formula	symmetry	functional	elastic shear modulus [GPa]	modulus of elasticity in tension [GPa]
Mn-Co compound MnCo	P4/mmm	r²SCAN	89	223
manganese palladium oxide MnPd<sub>3</sub>O<sub>6</sub>	Cmmm	r2SCAN+U	68	184
Sr-Mg-Pt compound SrMgPt	Pnma	r²SCAN	27	70
potassium tin chloride K<sub>4</sub>SnCl<sub>6</sub>	R-3c	r2SCAN+rVV10	9	24
Mg16FeCo15Ge16	I-42m	r²SCAN	53	134
SnAg<sub>2</sub>Se<sub>2</sub>S	Cmc2<sub>1</sub>	r2SCAN+rVV10	11	31
Ca3Fe12Ti16VO48	R3	r2SCAN+U	102	263
ReAl<sub>8</sub>Be<sub>7</sub>Si<sub>8</sub>N<sub>24</sub>	P1	r²SCAN	138	342
FeB-type YNi	Pnma	r²SCAN	24	65
hafnium titanium nitride Hf<sub>2</sub>TiN	Immm	r²SCAN	90	228
ordered Hg<sub>0.4</sub>Cd<sub>0.4</sub>Zn<sub>0.2</sub>Te	C2	r2SCAN+rVV10	15	41
Pr<sub>12</sub>Si<sub>5</sub>Se<sub>28</sub>	P1	r2SCAN+rVV10	27	70
scandium aluminum germanide ScAl<sub>2</sub>Ge	I4/mmm	r2SCAN+rVV10	72	173
ordered CuGa<sub>0.5</sub>Al<sub>0.5</sub>SeS	C2	r²SCAN	35	91
ordered AgIn<sub>0.5</sub>Ga<sub>0.5</sub>TeSe	C2	r2SCAN+rVV10	14	39
NaZnSO<sub>4</sub>F	C2/c	r2SCAN+U	30	80
titanium tantalum carbide TiTaC	Pnma	r²SCAN	140	347
YHf2B6	P6/mmm	r²SCAN	225	506
Mn13Al4Sb2Si2O28	C2/m	r2SCAN+U	55	147
Ba16Cu15GaO24	Cm	r²SCAN	17	45
Sr2Mg3Al	P63/mmc	r²SCAN	21	52
manganese platinum germanide MnPt<sub>7</sub>Ge<sub>2</sub>	I4/mmm	r²SCAN	63	171
potassium hafnium telluride KHf<sub>2</sub>Te<sub>6</sub>	Amm2	r2SCAN+rVV10	22	55
Tl<sub>4</sub>P<sub>2</sub>O<sub>7</sub>	P-3m1	r²SCAN	14	38